Calculated properties

With DFT-r2SCAN, we obtain for a Si dangling bond (backed by three C) near the interface of nitrided SiO2 on the polar faces of 4H-SiC (0.7 Å into the 4H-SiC from interface 1, the Si face, (0001), of 4H-SiC against nitrided SiO2, total charge 0, reaction: Si-H + H2O → Si-OH + H2) (remark: one path at one site in one model; only H's modes are counted, with one too many at the saddle; not checked against measurements) a zero-point energy correction to the forward activation energy, with hydrogen of -0.020 eV, a ZPE correction to E_a,fwd with D in place of H of -0.014 eV, a zero-point energy correction to the reverse barrier for hydrogen of 0.211 eV, a zero-point energy correction to the reverse barrier for deuterium of 0.149 eV, a reaction ZPE change, products minus reactants, with ¹H of -0.230 eV and a ZPE correction to the reaction energy (D) of -0.163 eV.

With r²SCAN+rVV10, we obtain for NMe3 adsorbed on bare RuAl(110) (coverage 1.00 per nm², intact) a Q_Bader(adsorbate), net of 0.04 e and a work function change upon adsorption of -1.02 eV.

With CCSD(T)//ωB97X-D3(BJ), we obtain for the electron-induced dipolar dissociation of gaseous POCl₂ into O⁻ and PCl₂⁺ (remark: not checked against measurements) a thermochemical onset at 0 K of 11.99 eV.

With r²SCAN+rVV10, we obtain for the band of the symmetric stretch of H bonded to Ge and Si (one mode per cell) at the reacting site after the step Ge2H6(g) → Ge2H5* + H* (at neighbouring atoms of two dimers in one row (bare Si and bare Si)) on clean Si(001)-2×1 (2.4 nm² cell) (remark: the product may have lower forms) a harmonic wavenumber of 957 cm^-1 and a harmonic wavenumber with deuterium substituted for hydrogen of 682 cm^-1.

Calculations on wurtzite-type AlN ((0001) film strained biaxially by +2%, single-domain switching through the nonpolar layered hexagonal structure) with DFT (LDA) yield a P_s = ΔP/2 along the c axis of 126.0 μC cm⁻².

With rev-vdW-DF2//r²SCAN+rVV10, we obtain for Ti(OiPr)4 adsorbed on a free monolayer of h-BN (0.74 intact molecules per nm²) (remark: not checked against measurements) an electronic adsorption energy ΔE_ads, exothermic negative of -0.83 eV.

With scalar-relativistic PBE0, we obtain for an isolated pair of neutral Br and Tl atoms (lowest electronic state found, head-on collision, by centre-of-mass energy) (remark: not checked against measurements; lacks spin-orbit coupling, which matters here) a closest-approach distance at 1 eV of 1.942 Å, a closest-approach distance at 3 eV of 1.868 Å, a closest-approach distance at 10 eV of 1.703 Å, a closest-approach distance at 30 eV of 1.480 Å and a closest-approach distance at 100 eV of 1.201 Å.

Calculations on the silicon nitride wet-etch step in which aqueous HF with HCl breaks the Si-N bond of the model cluster Si(NH₂)₃-NHSiH₃ (3 additional explicit water molecules, 1 M preassociated etchant, alternative associative pathway, not the lowest path found) with ωB97M-V/SMD//B3LYP-D4 (remark: this method missed its lab check; ωB97M-V's Si-N barriers are far below those from measured etch rates) yield a Gibbs free energy barrier at 25 °C (largest rise from the reactants or any preceding minimum) of 54.4 kJ/mol.

With rev-vdW-DF2, we obtain for the reaction Ni(dmap)2(g) + 2 SiH2I2(g) → NiSi2(s) + 2 CH3N(CH3)CH2C(CH3)O(g) + H2(g) + 4 HI(g) (dmap: 1-dimethylamino-2-propoxide) (remark: this method missed its lab check, putting depositions too far uphill) an electronic contribution to the reaction energy of 2.26 eV, a Δ_rG at 200 °C, p_i = 1 bar for every gas of -1.21 eV, a Δ_rG at 300 °C, p_i = 1 bar for every gas of -1.83 eV and a Δ_rG at 400 °C, p_i = 1 bar for every gas of -2.45 eV.

Calculations on interstitial F in a stack of amorphous HfO₂ sandwiched between Ti₃AlC(001) electrodes (1.7 angstrom from the electrode's outer atomic plane at interface no. 1, 7.2×10¹³ per square centimetre) with DFT-PBEsol (remark: one site in one model; not checked against measurements) yield a defect formation energy for electrons exchanged with the electrode Fermi level, with respect to F₂ molecules of -4.16 eV.

With DFT-HSE06, we obtain for substitutional Ag on the W site (Ag_{W}) in 2H-tungsten diselenide a shortest Ag–Se separation, defect charge +1 of 2.60 Å, a Δr(Ag) from the lattice site, q = +1 of 0.29 Å, a shortest Ag–Se separation, defect charge 0 of 2.55 Å, a Δr(Ag) from the lattice site, q = 0 of 0.45 Å, a shortest Ag–Se separation, defect charge -1 of 2.59 Å and a Δr(Ag) from the lattice site, q = -1 of 0.40 Å.

With DFT-r2SCAN, we obtain for a H–C defect pair (Hᵢ–Cᵢ) in diamond (carbon) (charge state -1) (remark: such values missed their lab check) an initial-state C 1s core-level binding energy shift relative to the pristine crystal for an atom 2.1 Å from the defect center of -0.66 eV, an initial-state C 1s core-level binding energy shift relative to the pristine crystal for an atom 2.2 Å from the defect center of -0.52 eV, an initial-state C 1s core-level binding energy shift relative to the pristine crystal for an atom 2.3 Å from the defect center of -0.52 eV, an initial-state C 1s core-level shift (CLS) in binding energy vs. pristine bulk, mean over 2 atoms 2.6 Å from the defect centre of -0.95 eV, an initial-state C 1s core-level binding energy shift relative to the pristine crystal for an atom 2.7 Å from the defect center of -1.77 eV and an initial-state C 1s core-level binding energy shift relative to the pristine crystal for an atom 2.8 Å from the defect center of -0.70 eV.

Calculations on t-phase (P42/nmc) Hf₀.₅Zr₀.₅O₂ with Gd and Si dopants on 6.25% and 3.12% of the cation sites and compensating vacancies on 1.56% of the O sublattice (fully relaxed Zr₁₅Hf₁₄Gd₂SiO₆₃ supercell, one special quasi-random structure) with HSE06 on r²SCAN+rVV10 geometries (remark: not checked against measurements; 4f levels left out) yield a theoretical band gap (counting any defect levels) of 5.76 eV.

Calculations on substitutional Bi on the Hf site (Bi_{Hf}) in baddeleyite-type hafnia (overall spin moment 0 μB when the defect charge is +1, 1 μB when it is 0) with HISS (remark: one charge is never the lowest (negative U); such values missed their lab check) yield an emission FWHM at 0 K for electron capture in charge state +1 of 0.68 eV.

Calculations on interstitial Ag diffusion in cubic magnesium oxide (Fm3̄m, #225) (path: the lowest for long-range travel, charge +1) with DFT-HSE06 (remark: a rival form or path lies close; not checked against measurements) yield a lowest eigenvalue of the saddle-point elastic dipole tensor relative to the orientation-averaged ground state (positive for lattice expansion) of -18.2 eV, an intermediate principal component of the activation elastic dipole, saddle point minus orientation-averaged ground state (positive if it expands the crystal) of 6.6 eV and a largest principal value of the saddle-point elastic dipole tensor relative to the orientationally averaged ground-state dipole tensor (positive for lattice expansion) of 11.0 eV.

With a collision-limit estimate on ωB97M(2)//PBE0-D3(BJ), we obtain for the gas-phase reaction GeH3(NEtMe) → GeH3 + NEtMe (remark: not checked against measurements) a maximum possible log10 k∞ at 200 °C, k∞ in s⁻¹ of -14.4, a maximum possible log10 k∞ at 300 °C, k∞ in s⁻¹ of -8.6 and a maximum possible log10 k∞ at 400 °C, k∞ in s⁻¹ of -4.6.

With r²SCAN+rVV10 with HSE06 band edges, we obtain for Y on Mo's site in 2H-MoSe2 (P63/mmc) (remark: the carriers may be the host's own; this method missed its lab check on levels) a zero-phonon line for electron capture in charge state 0 of 1.05 eV, a d_FC (electron capture, initial charge state 0) of 0.02 eV and an emission FWHM at 300 K for electron capture in charge state 0 of 0.08 eV.

Calculations on Sn_In with added H near the a-HfO₂/a-In₂O₃ interface (0.3 Å into the a-In₂O₃ from interface 1) with HISS (remark: one site in one model; one charge is only metastable; the glass itself may hold the carrier; its depth differs with its charge; the same calculation in HSE06 missed its lab check) yield a thermodynamic transition level ε(+2/0) relative to the valence band maximum of amorphous In₂O₃ of 3.65 eV.

With r²SCAN+rVV10, we obtain for initially bare bixbyite In2O3(111), after replacing 10.1 O per nm² by S (1.78 nm² cell) (remark: a rebuilt layer, which a real surface needn't reach) an avg. Bader partial charge prior to modification, surface In binding 1 added S of 1.94 e, a mean net atomic charge (Bader) after modification, surface In with 1 added S neighbors of 1.84 e, an initial mean bond distance to back-bonded O neighbours, intact bonds, for surface In that takes up 1 added S of 2.197 Å and a mean d(In–O) of intact back bonds, post-modification, surface In with 1 added S of 2.193 Å.

With HSE06-D3(BJ)//r²SCAN+rVV10, we obtain for a full inhibitor layer of ethanethiol (bound by EtSH + NH2* → C2H5S* + NH3) on amorphous Si3N4 with 4.3 NH2 and 4.3 NH per nm² (1.16 nm² cell, 3.4 molecules per nm²) (remark: r2SCAN+rVV10 missed its lab check on layers' densities and losses; one patch of a glass that a learned potential made; the slab has a lower form; this layer may not form) a mean per-molecule reaction energy (ΔE) of -0.34 eV and an adsorption reaction energy of the weakest-bound molecule in the layer (negative = exothermic) of -0.27 eV.

Calculations on an excess Ta atom in non-crystalline Ta₅₀N₃₂O₁₈ (seeded in the largest open-volume sites and relaxed, site-averaged) with PBEsol on r²SCAN geometries (remark: the same calculation in r2SCAN missed its lab check; a learned potential made the glass; single hops understate the barrier to diffusion) yield a lowest hopping barrier (single jump) of 1.23 eV and an E_sol at the saddle point of the easiest hop, referenced to bulk Ta of 0.83 eV.

With LDA on r²SCAN+rVV10 geometries, we obtain for a free-standing (110) film of 8 cation layers cut from polar orthorhombic (Pca21) Hf0.5Zr0.5O2 (polar axis c, Hf and Zr in alternate planes, with 4 H2O taken up on each face per 37 Å² cell) (remark: not checked against measurements) an energy with respect to the bulk monoclinic (P21/c) phase and isolated H₂O at 0 K of -294.9 meV per cation and a parent-crystal ΔE vs. bulk monoclinic (P21/c) of 43.9 meV per cation.

Calculations on the gas-phase dissociative ionization e⁻ + V(NEtMe)2 → V(NEtMe) + NEtMe⁺ (rearranged) + 2 e⁻ with PBE0-D3(BJ)//ωB97X-D3(BJ) (remark: not checked against measurements) yield a thermochemical onset at 0 K of 8.35 eV.

Calculations on a free-standing (100)-cut membrane of rutile-structured SnO₂ (P42/mnm) comprising 6 cationic layers (2×1 cell, with 1 × (O replaced by 2 F) on each face per 30 Å² cell) with r²SCAN+rVV10 (remark: not checked against measurements; the k-mesh can miss a band edge) yield an energy from the valence band maximum to the vacuum level (average of both surfaces) of 9.02 eV, an E_vac − E_CBM averaged over both faces of 7.02 eV and a theoretical band gap (counting any surface states) of 2.00 eV.